Simulation summary

compound; method; remark; Ea relative to separately adsorbed reactants [eV]
conversion of adsorbed CH₃C(CH)CHC(CH₂)CH₃ and adsorbed oxygen into adsorbed CH₃C(CH)CHC(CH)CH₃ and adsorbed OH on Ru(10-15); r2SCAN+rVV10//rev-vdW-DF2; the same calculation in rev-vdW-DF2 missed its lab check; 1.59